According to Boltzmann equation in PET-MAD, on a structure that the potential relaxed and DFT didn't, GaAl3N4 in P-4m2 (temperature: 300, grain: 20) has an average lattice thermal conductivity at 300 K for a grain size of 20 nm (BTE, machine-learning potential) of 19.12 W m-1 K-1.